Simulation summary

In4Ag2Au3 [P3m1, #156] | r²SCAN | formation energy: -0.19 eV/atom
AuAg3Ti3 [Cmcm, #63] | PBEsol | formation energy: -0.16 eV/atom
PtGeTe [Pca21] | rev-vdW-DF2 | formation energy: -0.42 eV/atom
NiCoMnSe3 [P21/m, #11], free-standing 2D crystal, number of layers: 1 | SOGGA (remark: doubtful: it includes the strain energy of another functional's geometry) | formation energy: -0.27 eV/atom
Hf2N2Se [P63/mmc, #194] | MS-PBEl (remark: doubtful: it includes the strain energy of another functional's geometry) | formation energy: -1.63 eV/atom
Al2Pd3Hf [P-3m1, #164] | HSE06 (remark: doubtful: it includes the strain energy of another functional's geometry) | formation energy: -0.97 eV/atom
VZr2Se6 [C2/m, #12] | r2SCAN+D3(BJ) | formation energy: -1.27 eV/atom
Rh2Co4Pt [R3m] | PBEsol | formation energy: 0.08 eV/atom